{"compound": "Co", "space_group": "P63/mmc", "system": "step along [-12-10] on the (10-10) surface, unreconstructed, terrace ending in a close pair of planes, one layer high, from the vicinal (20-21) surface with terraces 7.9 Å wide, second lowest-energy edge termination in PBEsol, whose least coordinated atom is Co with 6 neighbours", "method": "RPBE on rescaled PBEsol geometries", "remark": "such dipoles came out smaller than the few measured ones", "step dipole per period along the edge (positive values lower the work function) [D]": 0.203}
{"compound": "single O atom inserted into amorphous NbN", "system": "in one cell, at the highest saddle of the easiest endless path, with nearby atoms Nb 2.16, Nb 2.19, Nb 2.23, N 2.42, Nb 2.51, Nb 2.62, Nb 2.70 Å away, without zero-point energy", "method": "PBEsol on rescaled r2SCAN geometries", "remark": "not checked against measurements; for H in metallic glasses such barriers are mostly above the measured ones; a learned potential made the glass", "permeability activation energy EΦ per atom referenced to ³O2(g) [eV]": -1.22, "diffusion activation energy [eV]": 2.90}